formula & space group & system & functional & theoretical E$_g$ (direct) [eV] \\
\hline
monoclinic GeCl$_4$ & C2/c, no. 15 & at 3 GPa & rev-vdW-DF2 & 3.451 \\